r2SCAN+rVV10 run on clean silicon (100) surface with p(2×2) dimer buckling, band of the C-C stretch of CH3 bonded to C (mixed with the rock of CH3 bonded to C; the highest in wavenumber of 3 such; 3 modes per cell) at the reacting site after the step Hf(NEtMe)4 → Hf(NEtMe)3* + NEtMe*, in-plane cell area of 1.2 nm² (remark: the product may have lower forms) finished: harmonic vibrational frequency (intensity-weighted average) = 1058 1/cm
r2SCAN meta-GGA run on non-crystalline In–Ga–Zn oxide with [In]:[Ga]:[Zn] = 4:1:1, O atom (bonded to 2 In and 1 Zn; 3.93 Å from the defect) at an O vacancy with one H 4.2 Å away (charge -1; as H on metal; the missing O was bonded to 1 In and 2 Ga; the metals nearest to the vacant site are Zn at 1.7 Å, In at 1.8 Å, In at 2.3 Å, In at 2.4 Å and Ga at 3.5 Å) (remark: not checked against measurements; a learned potential made the glass; metals trap two of the electrons, and in HSE06 such forms are almost never as stable as charge +1; without the cell's charged background, about 0.2 eV higher per unit of positive charge; with the core hole its sign may differ) finished: initial-state ΔBE(O 1s) vs. the O mean in the defect-free film = -0.44 eV, initial-state O 1s core-level shift (CLS) from the same atom's binding energy in the pristine structure = -0.13 eV
RPBE//r2SCAN+rVV10 run on Ge(100)-2×1 with the dangling bond of every dimer atom saturated by one Cl, etch step (*Ge)2GeCl2 + H2O(g) → (*Ge)GeCl2(OH) + *GeH (H2O breaking the Ge-Ge back bond; once the site has reacted with 1 Cl2), simulation cell of 1.28 nm² (remark: r2SCAN+rVV10 missed its lab check on barriers; a higher saddle may lie on the way; includes the strain of a crowded layer; the saddle covers only a later part of the step; the saddle covers only part of the step) finished: activation energy of the reverse reaction = 0.63 eV
LAK on r2SCAN geometries run on non-crystalline In–Ga–Zn oxide with [In]:[Ga]:[Zn] = 1:3:2, O atom (bonded to 2 In and 2 Ga; 3.02 Å from the defect) at an O vacancy (charge 0; the missing O was bonded to 2 Ga and 1 Zn; nearest metals Ga at 1.5 Å, Ga at 1.5 Å, Zn at 2.0 Å, Ga at 2.9 Å and Zn at 3.5 Å) (remark: such values missed their lab check; a learned potential made the glass) finished: ¹⁷O NMR quadrupolar coupling parameter C_Q = -3.62 MHz
r2SCAN meta-GGA run on non-crystalline In–Ga–Zn oxide with [In]:[Ga]:[Zn] = 2:3:1, O atom (bonded to 3 Ga and 1 Zn; to 2 Ga and 1 Zn without the defect; 2.94 Å from the defect) at an O vacancy with one H 2.5 Å away (charge -1; as H on metal; the missing O was bonded to 2 Ga and 1 Zn; the metals nearest to the vacant site are Ga at 1.4 Å, Zn at 1.6 Å, Ga at 2.9 Å, Ga at 3.4 Å and Zn at 3.4 Å) (remark: not checked against measurements; a learned potential made the glass; metals trap two of the electrons, and in HSE06 such forms are almost never as stable as charge +1; without the cell's charged background, about 0.2 eV higher per unit of positive charge; with the core hole its sign may differ) finished: initial-state ΔBE(O 1s) vs. the O mean in the defect-free film = 0.85 eV, initial-state O 1s core-level shift (CLS) from the same atom's binding energy in the pristine structure = 0.81 eV
HSE06 hybrid DFT run on rutile tin(IV) oxide, Ni-for-Sn substitution (Ni_Sn), charge +1, spin 1/2, about C2v symmetry, nucleus: O with 1 Ni at 1.93 Å and 2 Sn at 2.30 Å, with the most spin finished: smallest-magnitude principal value of the ¹⁷O hyperfine tensor = 66.8 MHz, intermediate-magnitude principal value of the ¹⁷O hyperfine tensor = 76.6 MHz, largest-magnitude principal value of the ¹⁷O hyperfine tensor = -325 MHz, core contribution to the ¹⁷O Fermi contact term = 119 MHz
HSE06 hybrid DFT run on monoclinic hafnium dioxide (P2_1/c), defect pair of a H interstitial and a Ba-for-Hf substitution (H_i–Ba_Hf), charge 0, spin 1/2, about C1 symmetry, nucleus: O with 1 O at 2.04 Å and 4 Hf at 2.12 to 2.77 Å, with the most spin (remark: this charge is never the stable one) finished: atomic p spin population ρp (PAW sphere) = 0.459 electrons
HSE06-D3(BJ)//r2SCAN+rVV10 run on amorphous SiO2 with 1.4 free OH per nm², reaction Si* + 2 AlCl3(g) → [2 Al in Si's place, with 2 Cl adsorbed]* + SiCl4(g) at a top Si atom (originally bonded to 4 O), 1.45 nm² cell (remark: not checked against measurements; a state may be metastable; another Si also takes a fifth neighbour, which the equation doesn't show; one patch of a glass that a learned potential made; the site is in a strained three-membered ring; the surface is metastable, as it has a lower form) finished: reaction energy ΔE of the surface conversion = -2.61 eV
DD-PBE0 on HSE06 geometries run on α-aluminium oxide, defect pair of a Hf-for-Al substitution and a Ge-for-Al substitution (Hf_Al–Ge_Al), charge -1, spin 1/2, about C3 symmetry, nucleus: O with 4 Al at 1.81 to 2.02 Å, 4.2 Å from the atom with the most spin, mean of 3 alike finished: ¹⁷O A_iso = -3.27 MHz, electron–nuclear dipolar coupling constant T for ¹⁷O (A∥ = A_iso + 2T) = -0.43 MHz, spin density integrated over the atom's Voronoi cell = 0.002 electrons
DFT (PBEsol) run on clean (0001) surface of ruthenium, band of the umbrella of CH3 bonded to Ru and Si (2 modes per cell) at the reacting site before the step SiMe3* → SiMe2* + Me* (earlier: SiMe3(NMe2) dissociates at its bond to NMe2), in-plane cell area of 1.0 nm² (remark: not checked against measurements) finished: absolute IR intensity A per cell (E-field perpendicular to the surface) = 3.5 km/mol
RPBE on rescaled r2SCAN geometries run on Al3Ti (titanium trialuminide) (I4/mmm), freestanding 2.88-nm-thick (101)-oriented thin film, D0₂₂ structure, 33 atomic layers, Al-terminated on both faces with the cut 0.87 Å above the next Al layer, 300 K, current along [010] (remark: not checked against measurements) finished: width-normalized ballistic conductance at ΔEF = -0.2 eV = 19.8 G₀/nm, width-normalized ballistic conductance at ΔEF = -0.1 eV = 18.2 G₀/nm, width-normalized ballistic conductance at ΔEF = +0.1 eV = 14.7 G₀/nm, width-normalized ballistic conductance at ΔEF = +0.2 eV = 12.5 G₀/nm
transition-state theory on r2SCAN+rVV10 run on Re adatom on Au(111) (remark: this method missed its lab check on barriers) finished: per-path rate constant for hopping in the lowest-barrier direction at 25 °C = 1.6e+10 s⁻¹, per-path rate constant for hopping in the lowest-barrier direction at 100 °C = 4.2e+10 s⁻¹